{"compound": "ZrMnSi", "space_group": "#189", "method": "r2SCAN", "magnetisation [T]": 0.64, "spin polarisation at Fermi level [%]": 46}
{"compound": "PtAg3Zn4", "space_group": "#123", "method": "r2SCAN", "elastic constant (C11) [GPa]": 176, "elastic constant (C12) [GPa]": 78.1, "elastic constant (C13) [GPa]": 113, "elastic constant (C33) [GPa]": 123, "elastic constant (C44) [GPa]": 62.5, "elastic constant (C66) [GPa]": 33.9}
{"compound": "YRhGa4Al", "space_group": "P4/mmm", "method": "r2SCAN", "plasma frequency [eV]": 5.20, "rms Fermi velocity [×10⁵ m/s]": 8.50, "resistivity times mean free path [×10⁻¹⁶ Ω m²]": 16.3, "lowest plasma frequency [eV]": 4.30, "highest plasma frequency [eV]": 5.59, "resistivity times mean free path along best axis [×10⁻¹⁶ Ω m²]": 14.2}
{"compound": "double perovskite Sr2CaTeO6", "method": "r2SCAN", "mean Bader basin volume (Sr) [Å³]": 16.7, "mean Bader basin volume (Ca) [Å³]": 11.0, "mean Bader basin volume (Te) [Å³]": 8.3, "mean Bader basin volume (O) [Å³]": 14.5}
{"compound": "Y2Pt3GaAl4", "space_group": "#115", "method": "r2SCAN", "states at Fermi level with spin-orbit coupling [per eV per atom]": 0.55}
{"compound": "La2Pd3PtZn4", "space_group": "#115", "method": "r2SCAN", "reflectance (450 nm) [%]": 48, "reflectance (550 nm) [%]": 57, "reflectance (633 nm) [%]": 56, "reflectance (650 nm) [%]": 59}
{"compound": "Ca2Pd4GeSb3", "space_group": "#115", "method": "r2SCAN", "computed band gap with spin-orbit coupling [eV]": 0.00}
{"compound": "Cd2ZrF8", "space_group": "#121", "method": "r2SCAN", "electron mass (in the ab plane) [m_e]": 0.60, "electron mass (along c) [m_e]": 0.58}